Calculated properties

When C3 Mo1 Si3 Ti8 [P1] (pair in the close arrangement) is calculated with GGA-PBEsol (remark: doubtful: the reference from which the result counts may be unsound), the E_int of the pair (< 0 for attraction) is -0.020 eV. We ran HSE on a neutral iron vacancy in Cl1 Fe1 O2 Sr1 [C2/m] (30-atom simulation cell, with respect to the elemental phases) (remark: not the ground state; doubtful: it includes the strain energy of another functional's geometry) and found that its E_form is 6.73 eV. When a neutral germanium-on-zinc antisite in Ge1 Rh2 Zn1 [Fm3̄m] (calculated in a cell of 32 atoms) is calculated with GGA-PBEsol, the mean density of states in a window of roughly ±0.4 eV centred on EF is 0.554 states/eV per atom. When Te substituting for Sn in Sr3Sn2O7 [Cmcm] (1 in 4) is calculated with r2SCAN+D3(BJ), the computed widest band gap in the vicinity of the Fermi level is 1.628 eV and the computed E_gap (HOMO-LUMO) is 1.628 eV. When Bi3 Cu1 Hf2 [P4̄m2] is calculated with MGGAC, the mean density of states in a window of roughly ±0.4 eV centred on EF is 0.520 states/eV per atom. We ran r²SCAN on a gold-on-niobium substitution in cation-ordered rock-salt Li₃NbO₄ (substituted fraction x = 1/4) and found that its ΔE_sub is 11.20 eV. When a (001)-oriented surface of Ba3 Ga2 Si4 [C2/m] (t_film = 8.8 Å) is calculated with HSE, the computed Eg is 0.00 eV. We ran PET-OMat-S (machine-learned potential) on Be2 S3 Te1 Zn2 [Cm] and found that its K0 is 65 GPa. We ran DFT-LDA on a (001)-oriented surface of Co1 Se2 [Fd3̄m] (t_film = 4.8 Å) and found that its vacuum work function is 4.96 eV. We ran HSE on a (100)-oriented surface of Pd1 V5 [C2/m] (t_film = 17.7 Å) and found that its vacuum work function is 3.98 eV. When Cr1 Ru1 Ta2 [Fm3̄m] is calculated with r²SCAN, the lattice parameter a is 6.237 Å. When a neutral tin-on-calcium antisite (8-fold site) in Ca2 S4 Sn1 [Ama2] (calculated in a cell of 28 atoms) is calculated with HSE, the average outward breathing displacement of the defect's nearest neighbours is 0.040 Å and the maximum change in position of a host atom is 0.253 Å. We ran HLE17 on a (112̄0)-oriented surface of ordered Cd₀.₅Hg₀.₅Te [P3m1] (t_film = 11.5 Å) and found that its electron affinity χ is 5.12 eV. We ran MS0 on Ca2 Cd1 O5 Sr2 [Cm] (remark: doubtful: it includes the strain energy of another functional's geometry) and found that its E_mix (ref. CdSr₄O₅ and CdCa₄O₅, both C2/m) is 18.11 meV/atom. We ran optB86b-vdW on a (010)-oriented surface of Cd2 I1 P3 [C2/c] (t_film = 9.3 Å) and found that its electron affinity χ is 4.46 eV. When an iron-on-manganese substitution in rutile MnO₂ (substituted fraction x = 1/8) is calculated with rMS-RPBEl, the mean density of states in a window of roughly ±0.4 eV centred on EF is 0.085 states/eV per atom, the spin polarization near the Fermi level is 28.28 %, the total spin magnetic moment of the cell is 0.998 μ_B and the maximum spin magnetic moment on a single atom is 2.659 μ_B.